Computed values

Task: estimate the DFT (r2SCAN) result for F at the Σ11 (113)[1-10] symmetric tilt grain boundary in bcc Mo (interstitial, 3.04 solute atoms per nm²) (remark: the solute changed the boundary's structure).
Answer: shortest F-Mo distance 2.15 Å, Bader charge of the F solute -0.81 e and expansion normal to the boundary, relative to the clean one 0.23 Å

Q: What does RPBE give for H at the coincidence interface of Rh(111) with β-Si3N4(0001) (one solute atom per 1.56 nm², matched at 25:3 surface cells, rotated by 30°, Si3N4 strained by 2% and 2%) (remark: not checked against measurements; an idealized interface, with no sites tried inside the Si3N4)?
A: The segregation energy from an interstitial site in bulk Rh (negative if bound) (most stable site) is -0.76 eV.

Q: What does rev-vdW-DF2//r2SCAN+rVV10 give for the reaction SiH3CH3(g) → SiH2CH3* + H* (dissociative adsorption) at two neighbouring atoms of a step's edge (bare Si and bare Si) on Si(001)-(2×1):H surface with SB steps of the nonrebonded type, bare only at the reaction site (periodic surface cell, 4.73 nm²) (remark: r2SCAN+rVV10 missed its lab check on barriers; a spin crossing wasn't calculated)?
A: The activation barrier (from the adsorbed state) is 0.16 eV, the transition-state energy (relative to the separated reactants) is -0.31 eV, the reverse barrier is 2.06 eV and the overall barrier (largest rise from any state to a later one) is 0.16 eV.

Q: What does ωB97M-V//ωB97X-D3(BJ) give for the gas-phase dissociation GeCl2I2 → GeCl2I + I (remark: not checked against measurements)?
A: The bond dissociation energy at 0 K is 2.33 eV.

Task: estimate the DFT (r2SCAN) result for interstitial nickel in BN (F-43m).
Answer: Bader charge of the Ni atom (defect charge +2) 0.83 e, Bader charge of the Ni atom (defect charge +1) 0.32 e, Bader charge of the Ni atom (defect charge 0) 0.21 e and Bader charge of the Ni atom (defect charge -2) 0.14 e

Task: estimate the hybrid DFT (HSE06) result for interstitial Si in In3AlAs4 (P-43m) (an ordered alloy, with the pure elements as reservoirs) (remark: a lower state may be missing; not checked against measurements).
Answer: formation energy with Fermi level in mid gap 2.69 eV, most stable charge with Fermi level in mid gap 2 e and formation energy with Fermi level at valence band top (charge +2) 1.66 eV

Task: estimate the DFT (r2SCAN) result for GaAs (gallium arsenide) (F-43m) (under (111)[11-2] shear, all other stress components relaxed).
Answer: strain normal to the plane (at 1.4% shear strain) 0.0 %, strain normal to the plane (at 3.5% shear strain) 0.0 %, strain normal to the plane (at 7% shear strain) 0.1 %, strain normal to the plane (at 10.5% shear strain) 0.1 %, strain normal to the plane (at 14% shear strain) 0.2 % and strain normal to the plane (at 17.5% shear strain) 0.2 %

Q: What does rev-vdW-DF2 give for c-BBB/Ru(10-15)?
A: The shortest bond from adsorbate B to surface Ru is 2.06 Å and the longest B-B bond length within the adsorbate is 1.74 Å.

Q: What does ωB97X-D3(BJ) give for gaseous Cp⁻ (singlet, anion of: cyclopentadienyl radical)?
A: The Hirshfeld charge on each CH group is -0.20 e.

Task: estimate the transition-state theory on optB88-vdW//r2SCAN+rVV10 result for the reaction O-[C4H12NSi]* + MoCl5 → O-MoCl4* + [C4H12NSi]Cl at a full inhibitor layer of bis(dimethylamino)dimethylsilane (bound by SiMe2(NMe2)2 + H* → SiC4H12N* + C2H7N; 1.8 per nm²), less one molecule per cell, on a-Al₂O₃ with a surface OH coverage of 7.2 per nm² (supercell area 1.11 nm², p_gas = 10 Pa) (remark: not checked against measurements; an unconfirmed saddle; one patch of a glass that a learned potential made; other bonds change too; the slab has a lower form; with estimated vibrations).
Answer: log10 of the net rate per site in s⁻¹, ignoring competing reactions (250 °C) 4.1, log10 of the net rate per site in s⁻¹, ignoring competing reactions (400 °C) 4.1 and log10 of the net rate per site in s⁻¹, ignoring competing reactions (550 °C) 4.0

Task: estimate the ωB97X-D3(BJ) result for gaseous SnH3(NiPr2)⁺ (doublet, cation of: (diisopropylamido)trihydridotin).
Answer: Hirshfeld charge on the Sn atom 0.55 e, Hirshfeld charge on each lone H on the central Sn -0.04 e, Hirshfeld charge on the diisopropylamido ligand 0.58 e, Hirshfeld spin population on the Sn atom 0.02, Hirshfeld spin population on each lone H on the central Sn 0 and Hirshfeld spin population on the diisopropylamido ligand 0.96

Q: What does binary-encounter-Bethe (BEB) theory on Hartree-Fock orbitals with an ωB97M-V threshold give for gaseous CF3CO (name: trifluoroacetyl radical) (remark: not checked against measurements)?
A: The total electron-impact ionization cross section at 10 eV is 2.3e-06 Å², the total electron-impact ionization cross section at 12 eV is 0.0889 Å², the total electron-impact ionization cross section at 15 eV is 0.218 Å², the total electron-impact ionization cross section at 20 eV is 0.666 Å², the total electron-impact ionization cross section at 30 eV is 2.54 Å² and the total electron-impact ionization cross section at 50 eV is 4.94 Å².